DFT results

ordered In0.25Al0.75As (No. 215), N dopant on an As site (NAs), alloy with ordered site occupancies by r²SCAN → Bader charge of the N atom in charge state 0 -2.26 e, Bader charge of the N atom in charge state -2 -2.37 e